Calculated properties

Q: What does hybrid DFT (HSE06) give for interstitial Li in MgZn3Se4 (P-43m) (an ordered alloy) (remark: this charge state isn't settled)?
A: The distance from the Li atom to its nearest neighbour, Se (charge +1) is 2.43 Å.

Task: estimate the hybrid DFT (HSE06) result for Li replacing Cd in wurtzite cadmium selenide.
Answer: distance from the Li atom to its nearest neighbour, Se (charge +1) 2.41 Å and displacement of the Li atom from the lattice site (charge +1) 0.49 Å

Task: estimate the DD-RSH-CAM result for Li replacing Zn in sphalerite zinc(II) selenide.
Answer: distance from the Li atom to its nearest neighbour, Se (charge +1) 2.33 Å, displacement of the Li atom from the lattice site (charge +1) 0.62 Å, distance from the Li atom to its nearest neighbour, Se (charge -1) 2.42 Å and displacement of the Li atom from the lattice site (charge -1) 0.05 Å